With r2SCAN+rVV10, we obtain for KNbOBr₂Cl₂ (No. 5) an electron mass (at 3° from c) of 0.99 m_e, an electron mass (along b) of 8.4 m_e and an electron mass (at 3° from the normal to the bc plane) of 15 m_e. With r2SCAN, we obtain for RbNaTeO₄ (No. 173) an electron mass (in the ab plane) of 0.62 m_e and an electron mass (along c) of 0.69 m_e. With r2SCAN, we obtain for Ba3Pa2As2O5 (I4/mmm) an electron mass (in the ab plane) of 11 m_e. With r2SCAN, we obtain for MgCd2PuO6 (R3) an electron mass (in the ab plane) of 23 m_e and an electron mass (along c) of 14 m_e. Calculations on RbCaInBr₆ (No. 163) with r2SCAN+rVV10 yield an electron mass (in the ab plane) of 0.84 m_e and an electron mass (along c) of 1.4 m_e. With r2SCAN, we obtain for Na₂BaNpF₈ (No. 119) an electron mass (in the ab plane) of 48 m_e. Calculations on ordered W₀.₈₇₅Mo₀.₁₂₅Se₂ (No. 187) with r2SCAN+rVV10 yield an electron mass (in the ab plane) of 0.84 m_e and an electron mass (along c) of 0.53 m_e. Calculations on BaCuSbSe₃ (No. 55) with r2SCAN+rVV10 yield an electron mass (along c) of 0.29 m_e, an electron mass (along b) of 0.42 m_e and an electron mass (along a) of 1.2 m_e. Calculations on KI₂ (No. 12) with r2SCAN+rVV10 yield an electron mass (at 10° from [10−1]) of 0.27 m_e and an electron mass (along b) of 5.2 m_e. Calculations on NaCaTaO₄ (No. 63) with r2SCAN yield an electron mass (along b) of 0.54 m_e, an electron mass (along c) of 0.54 m_e and an electron mass (along a) of 0.56 m_e. Calculations on Co(OH)2 (C2/m) with r2SCAN+U+rVV10 yield an electron mass (at 3° from a) of 0.55 m_e, an electron mass (along b) of 0.77 m_e and an electron mass (at 3° from the normal to the ab plane) of 0.83 m_e. With r2SCAN, we obtain for YAuOS (No. 17) an electron mass (along c) of 0.62 m_e and an electron mass (along a) of 0.79 m_e. Calculations on Gd2HfS5 (Pnma) with r2SCAN yield an electron mass (along b) of 0.60 m_e, an electron mass (along c) of 1.0 m_e and an electron mass (along a) of 1.3 m_e. Calculations on Rb₂UOS₃ (No. 71) with r2SCAN+rVV10 yield an electron mass (along b) of 3.5 m_e and an electron mass (along a) of 5.8 m_e. Calculations on K4V2O5Se2 (C2/m) with r2SCAN yield an electron mass (normal to the bc plane) of 1.4 m_e, an electron mass (along b) of 2.4 m_e and an electron mass (along c) of 5.1 m_e. With r2SCAN+rVV10, we obtain for C₃₄H₂₀N₂O₈ (No. 2) an electron mass (at 5° from [110]) of 10 m_e and an electron mass (at 6° from [1−10]) of 13 m_e. With r2SCAN+rVV10, we obtain for Cs₂NaCaCl₅ (No. 36) an electron mass (along a) of 0.44 m_e, an electron mass (along c) of 0.72 m_e and an electron mass (along b) of 0.96 m_e. With r2SCAN+rVV10, we obtain for SrYBr5 (P21/m) an electron mass (along b) of 6.3 m_e, an electron mass (at 3° from a) of 7.2 m_e and an electron mass (at 3° from the normal to the ab plane) of 44 m_e. With r2SCAN+rVV10, we obtain for C₁₆H₁₂BrFO₂S (No. 2) an electron mass (at 9° from the normal to the ac plane) of 2.7 m_e and an electron mass (at 3° from a) of 13 m_e. Calculations on RbLiThS₃ (No. 63) with r2SCAN+rVV10 yield an electron mass (along a) of 0.72 m_e, an electron mass (along c) of 1.0 m_e and an electron mass (along b) of 1.7 m_e. With r2SCAN, we obtain for Rb₃HgZn₂F₉ (No. 164) an electron mass (in the ab plane) of 0.50 m_e and an electron mass (along c) of 0.58 m_e. With r2SCAN+rVV10, we obtain for Fr2NbIBr5 (I4mm) an electron mass (in the ab plane) of 1.7 m_e and an electron mass (along c) of 4.8 m_e. With r2SCAN+rVV10, we obtain for C₁₂H₁₇Cl₂NO₄ (No. 2) an electron mass (along b) of 2.4 m_e and an electron mass (at 14° from a) of 26 m_e. Calculations on LaSbO₄ (No. 88) with r2SCAN yield an electron mass (in the ab plane) of 0.51 m_e and an electron mass (along c) of 0.52 m_e. Calculations on C₃₈H₂₈N₂O₈ (No. 2) with r2SCAN+rVV10 yield an electron mass (at 4° from a) of 2.7 m_e and an electron mass (at 10° from the normal to the ac plane) of 6.8 m_e. With r2SCAN, we obtain for CmSbO4 (P21/c) an electron mass (along b) of 0.41 m_e, an electron mass (at 8° from the normal to the ab plane) of 0.45 m_e and an electron mass (at 8° from a) of 0.51 m_e. With r2SCAN+U, we obtain for SrNi2V2O8 (I41cd) an electron mass (in the ab plane) of 5.6 m_e and an electron mass (along c) of 17 m_e. With r2SCAN+rVV10, we obtain for CaSe (No. 194) an electron mass (in the ab plane) of 0.42 m_e and an electron mass (along c) of 0.76 m_e. Calculations on NaCaBrCl₂ (No. 11) with r2SCAN+rVV10 yield an electron mass (at 6° from [10−1]) of 0.42 m_e, an electron mass (along b) of 0.46 m_e and an electron mass (at 15° from [101]) of 0.48 m_e. Calculations on C12H16FNO4 (P-1) with r2SCAN+rVV10 yield an electron mass (along a) of 4.5 m_e. With r2SCAN+rVV10, we obtain for Rb(H2)(SeH) (Pmc21) an electron mass (along a) of 0.76 m_e, an electron mass (along b) of 1.3 m_e and an electron mass (along c) of 2.7 m_e. With r2SCAN+rVV10, we obtain for In2TeS4 (I4/m) an electron mass (in the ab plane) of 0.33 m_e and an electron mass (along c) of 0.31 m_e.